Ir(CH3NC(CH3)NCH2)(CO)2 adsorbed on Ir(111) precovered with 6.2 CN per nm², 1.61 nm² surface supercell by rev-vdW-DF2 (remark: the layer rearranges into a higher form than its reference, and a lower one may exist; the search may have missed a lower arrangement of the layer) => shortest bond from adsorbate Ir to surface Ir 2.94 angstrom, shortest C–Ir bond length between adsorbate and surface 2.19 angstrom, shortest N–Ir bond length between adsorbate and surface 2.06 angstrom, d(Ir–N) in the adsorbate 2.27 angstrom, maximum C–N bond distance in the adsorbate 1.50 angstrom, intramolecular C–C bond length of the adsorbed species 1.50 angstrom